Simulation summary

We ran MACE-MPA-0 (machine-learned potential) on AlNaO4Zr [I-4] and found that its bulk modulus is 40 GPa.
When Ge2Ru6Si [P-6] is calculated with MACE-MPA-0 (machine-learned potential), the bulk modulus is 221 GPa.
We ran hybrid DFT (HSE06) on PdV2 [P4/nmm] and found that its bulk modulus is 197 GPa.
When LaTaTe4 [Cmc2_1] is calculated with MACE-MPA-0 (machine-learned potential), the bulk modulus is 38 GPa.